Computed values

| formula | symmetry | case | functional | remark | result |
|---|---|---|---|---|---|
| a-HfOF2 | - | top Hf atom (originally bonded to 6 F) carrying 1 PMe3, 1.39 nm² surface cell | r²SCAN+rVV10 | one site of one small amorphous model | atomic charge of Hf from Bader analysis 2.80 e; net Bader charge of all ligands 0.26 e; outward atomic displacement of Hf 0.13 angstrom; d_min(Hf–surface) 2.09 angstrom; number of bonds still linking the Hf atom to the surface 5 |
| amorphous Al2O3 with 7.2 F/nm² | - | ligand transfer F* + B(CH3)3 → CH3* + BF(CH3)2, which hands CH3 to a top Al atom (originally bonded to 2 O and 2 F), 1.11 nm² surface cell | rev-vdW-DF2//r²SCAN+rVV10 | not checked against measurements; one patch of a glass that a learned potential made; the surface is metastable, as it has a lower form | E_ads before reaction (negative = bound) -0.37 eV; reaction energy ΔE = E(separated products) − E(separated reactants) 0.21 eV; ΔE_rxn (separated reactants → adsorbed products, before desorption) 0.06 eV; E_des of the gaseous product 0.16 eV |
| substitutional C on the Si sublattice with added H, close to the interface of SiO2 on 4H-SiC(11-20) | - | 0.9 Å on the 4H-SiC side of interface 1 | HISS | one site in one model; not checked against measurements | H binding energy at fixed charge state q = +1 (free-atom reference, positive = bound) 4.47 eV; H binding energy at fixed charge state q = -1 (free-atom reference, positive = bound) 3.80 eV; E_b(H) (free-atom reference, E_F = E_V of 4H-SiC, positive if bound) 4.47 eV; binding energy relative to an isolated H atom with the Fermi level at midgap of 4H-SiC (positive = bound) 2.71 eV; E_bind(H) (isolated-atom reference, exothermic positive, E_F = E_CBM of 4H-SiC) 3.80 eV |
| Pb2ZrTiO6 | R3m | interstitial Pt | DD-RSH-CAM | a lower state may be missing; a charge may not be stable; this method missed its lab check on levels | ZPL energy for electron capture by the +3 charge state 2.94 eV; E_rel (e⁻ capture at q = +3) 0.63 eV; mean phonon energy of the q → q − 1 electron-capture transition with q = +3 48 meV; classical barrier for electron capture by multiphonon emission at a center of charge +3 2.12 eV; emission peak energy for radiative electron capture in charge state +3 2.31 eV; emission linewidth at 300 K for electron capture by the +3 charge state 0.48 eV |
| the reaction N2H4* → NH2NH* + H* on Mo(321) precovered with 1.2 PhEt per nm² | - | 1.67 nm² cell, PhEt: ethylbenzene | optB88-vdW//rev-vdW-DF2 | the same calculation in rev-vdW-DF2 missed its lab check on clean surfaces' barriers; the clean surface's cell may differ in width | change in apparent activation energy relative to the clean surface, both measured from the gas phase 0.06 eV |
| 4H-silicon carbide | - | vacancy–Mg defect pair (V_C–Mg_Si), 4H polytype, charge -1, Cs symmetry, local vibrational mode: the highest of 3, mostly of atoms other than the defect's Mg, in a phonon gap | r²SCAN | - | mode KE fraction on one C at 2.09 Å from defect Mg (higher of 2 values) 0.23; lower of the kinetic energy distribution (KED) fractions for the 2 carbon atoms 2.09 Å from the defect's magnesium 0.15; normalised kinetic energy distribution (KED) weight of the C atom contributing more to the mode out of 2 nearby 0.08; squared amplitude of the normalized mass-weighted eigenvector on a nearby C atom (smaller value of 2 such atoms) 0.07; mode kinetic energy fraction on the defect Mg 0.04 |
| unpassivated clean AlAs(110) surface | - | neutral O atom on As's site, 1.36 nm² surface cell | r²SCAN+rVV10 | includes a rearrangement of the surface; the dopant has lost some of that site's bonds | q_Bader(O), second atomic layer -1.81 e; net Bader charge on the O atom in the third atomic layer -1.82 e |
| pristine tungsten (110) substrate | - | C atom (bonded to 2 H and C, and to 3 W of the surface; one of 2 alike) of intact adsorbed (2,4-dimethylpentadienyl)(ethylcyclopentadienyl)ruthenium, coverage = 0.88/nm2 | r²SCAN on r²SCAN+rVV10 geometries | partly dissociated, with a bond stretched by over 18% | initial-state Bader charge of C (no core hole) -0.54 e; QTAIM charge of C in the presence of the core hole, including the hole's charge -1.26 e; Bader electron gain ΔN of the adsorbate in response to core ionization (overestimates the transferred charge) 0.77; full span of initial-state C 1s XPS shifts within the set of like atoms (highest − lowest) 0.26 eV |
| alpha-cristobalite SiO2 (101) surface carrying 4.9 × 10¹⁴ single silanols/cm² | - | band of the C-C stretch of CH3 bonded to C (mixed with the C-C stretch of CH2 bonded to C and Si; one mode per cell) at the reacting site after the step O-H* + Si(nPr)(OMe)3 → O-Si(nPr)(OMe)2* + MeOH, cell area 1.6 nm² | PBEsol | not checked against measurements; the product may have lower forms | infrared intensity per cell for polarization perpendicular to the surface 5.0 km/mol |
| clean copper (111) surface | - | reaction AlCl3 → AlCl2* + Cl* (dissociative adsorption), 0.88 nm² surface cell | r²SCAN+rVV10 | the saddle covers only part of the step | TS bond length of the Al–Cl bond that is cleaved 3.48 angstrom; ν_i(TS), lower bound 16 cm^-1 |
| the reaction CH3CH2CH2* → CH3CH2CH* + H* on Al/Cu-terminated θ-CuAl2(101) | - | - | rev-vdW-DF2 | not checked against measurements | reaction energy with each species adsorbed separately 0.54 eV |
| reaction Ni(CH3C(O)CHC(CH2)O)(acac)* → Ni(acac)* + CH3C(O)CHC(CH2)O* on Al-terminated NiAl(100) | - | acac: acetylacetonate | optB88-vdW//rev-vdW-DF2 | this method puts whole depositions too far uphill | reaction energy with each species adsorbed separately -1.15 eV |